DFT results

## densified amorphous SiO2, one CO2 molecule, at one cell's bottleneck, in a ring of 8 Si and 8 O atoms, centred 1.85 Å from the nearest atom of the undisturbed glass, closest contact C to O 2.39 Å
r2SCAN+rVV10 results
remark: not checked against measurements; the glass is a bond-switching model
activation energy of permeability (peak of the lowest-barrier path across the glass, gas-phase reference): 2.02 eV
diffusion barrier (highest point on the lowest-barrier path through the glass, relative to the lowest-energy site): 2.13 eV
ΔZPE (permeation barrier): 0.06 eV